## dimolybdenum carbide (space group R-3m, no. 166)
r2SCAN+SOC results
density of states within about 0.2 eV of the Fermi energy: 0.518 states/eV per atom
average v<sub>F</sub>: 5.562 10⁵ m/s

## Al<sub>2</sub>NiSr (space group Cmcm, no. 63)
HISS results
density of states within about 0.2 eV of the Fermi energy: 0.347 states/eV per atom

## trinickel boride (space group Cmcm, no. 63)
PBEsol results
density of states within about 0.2 eV of the Fermi energy: 0.670 states/eV per atom
G<sub>H</sub>: 73.50 GPa
Hill-averaged Young's modulus: 200.5 GPa
Poisson's ratio (Voigt–Reuss–Hill average): 0.364
longitudinal acoustic velocity (polycrystalline average): 6.349 km s⁻¹
polycrystalline transverse sound velocity: 2.933 km s⁻¹

## NiRh<sub>4</sub>Ir<sub>4</sub>(1 0 0) (space group I4/mmm, no. 139), 8.0 Å thick layer
LDA results
density of states within about 0.2 eV of the Fermi energy: 1.571 states/eV per atom

## Zn<sub>2</sub>Au<sub>4</sub>Ce (space group I4/mmm, no. 139)
mBEEF results
density of states within about 0.2 eV of the Fermi energy: 1.097 states/eV per atom
degree of spin polarisation around E<sub>F</sub>: 63.00 %
largest local magnetic moment (spin contribution): 0.882 Bohr magnetons

## Pd4Ni2Ge2Si (space group Amm2)
HISS results
density of states within about 0.2 eV of the Fermi energy: 0.179 states/eV per atom

## NbTaTi<sub>3</sub>, thin film exposing the (110) face, roughly 10 angstroms thick, using the ordered phase's crystallographic axes, outermost niobium atoms replaced by hafnium
HSE06 results
density of states within about 0.2 eV of the Fermi energy: 1.018 states/eV per atom

## NbTaN<sub>2</sub>(11-20) (space group P-6m2, no. 187), 7.3 Å thick layer
PBEsol results
density of states within about 0.2 eV of the Fermi energy: 0.530 states/eV per atom

## B2 RuTi
PBEsol results
density of states within about 0.2 eV of the Fermi energy: 0.263 states/eV per atom
average v<sub>F</sub>: 6.845 10⁵ m/s

## Cu<sub>2</sub>NiPd<sub>3</sub>(1 1 0) (space group P4/mmm, no. 123), 6.2 Å thick layer
HSE06 results
density of states within about 0.2 eV of the Fermi energy: 0.195 states/eV per atom
degree of spin polarisation around E<sub>F</sub>: -6.51 %
largest local magnetic moment (spin contribution): 1.541 Bohr magnetons

## Zr2NbCN2 (space group I4/mmm)
PBEsol results
density of states within about 0.2 eV of the Fermi energy: 0.295 states/eV per atom
G<sub>H</sub>: 176.6 GPa
Hill-averaged Young's modulus: 437.3 GPa
elastic tensor component C<sub>11</sub>: 529.7 GPa
elastic tensor component C<sub>12</sub>: 232.4 GPa
elastic tensor component C<sub>13</sub>: 107.8 GPa

## GaZrSe(1 0 0) (space group P4/nmm, no. 129), 7.3 Å thick layer
HSE06 results
remark: doubtful
density of states within about 0.2 eV of the Fermi energy: 0.369 states/eV per atom